Computed values

Tb16WP15 [Im-3m]
functional: GGA-PBEsol
volume: 22.4 Å³ per atom

Hf-Zn compound HfZn [#221]
functional: r²SCAN
volume: 17.6 Å³ per atom